1. standard-density a-SiO2 network prepared by the bond-switch technique, reaction Si-O + H2O → Si-OH + H-O of one molecule with one Si-O bond, product structure from scission of a representative 1.62 Å bond in a 157° Si–O–Si bridge, target Si originally bound to 4 O, departing O to 2 Si: r2SCAN+rVV10 (remark: the glass is a bond-switching model) leaving-group distance d(Si–O_lg) at the attacked Si 2.93 Å, Si–O distance (attacked atom to the molecule's O) 1.63 Å, O–H distance (O from the molecule, H the transferred atom) 3.28 Å, separation between the departing oxygen and the hydrogen being transferred 0.97 Å
2. FSG (SiOF) with 7 at.% F (modeled as Si36F8O68), reaction Si-O + NH3 → Si-NH2 + H-O of one molecule with one Si-O bond, at one 1.61 Å bond picked for a low transition state, with the attacked Si bonded to 1 F and 3 O, and the leaving O to 2 Si at an angle of 135° to the bond, with the molecule beside it, before it reacts: r2SCAN+rVV10 (remark: the glass is a bond-switching model; other bonds change too) leaving-group distance d(Si–O_lg) at the attacked Si 1.62 Å, Si–N distance (attacked atom to the molecule's N) 4.36 Å, N–H distance (N from the molecule, H the transferred atom) 1.02 Å, separation between the departing oxygen and the hydrogen being transferred 3.27 Å
3. amorphous SiO2 with one OH group per six Si atoms (Si36O75H6 model), reaction Si-O + H2 → Si-H + H-O of one molecule with one Si-O bond, at one 1.63 Å bond picked for a low product, with the attacked Si bonded to 4 O, and the leaving O to 2 Si at an angle of 125° to the bond, with the molecule beside it, before it reacts: r2SCAN+rVV10 (remark: the glass is a bond-switching model) leaving-group distance d(Si–O_lg) at the attacked Si 1.63 Å, distance between the attacked Si and the attacking H of the molecule 3.44 Å, distance between the attacking H of the molecule and the transferred H 0.74 Å, separation between the departing oxygen and the hydrogen being transferred 2.56 Å
4. organosilicate glass (SiCOH) with CH2 as a quarter of its bridges (modelled as Si32C16O48H32), reaction Si-O + H2 → Si-H + H-O of one molecule with one Si-O bond, at one 1.62 Å bond picked for a low product, with the attacked Si bonded to 4 O, and the leaving O to 2 Si at an angle of 162° to the bond, in the product: r2SCAN+rVV10 (remark: the glass is a bond-switching model) leaving-group distance d(Si–O_lg) at the attacked Si 2.91 Å, distance between the attacked Si and the attacking H of the molecule 1.46 Å, distance between the attacking H of the molecule and the transferred H 3.11 Å, separation between the departing oxygen and the hydrogen being transferred 0.97 Å
5. Si40O70 model of amorphous SiOₓ with x = 1.75, reaction Si-O + HF → Si-F + H-O of one molecule with one Si-O bond, at one 1.63 Å bond picked as typical, with the attacked Si bonded to 3 O and 1 Si, and the leaving O to 2 Si at an angle of 147° to the bond, with the molecule beside it, before it reacts: r2SCAN+rVV10 (remark: the glass is a bond-switching model) leaving-group distance d(Si–O_lg) at the attacked Si 1.63 Å, Si–F distance (attacked atom to the molecule's F) 3.09 Å, F–H distance (F from the molecule, H the transferred atom) 0.96 Å, separation between the departing oxygen and the hydrogen being transferred 3.84 Å